orthorhombic Ba5Sb4(201) on top of X1-La2SiO5(010) by r2SCAN+rVV10 => ideal work of separation (W_sep) 1.04 J/m², closest atomic contact across the interface 2.57 Å, interfacial dipole energy -0.333 eV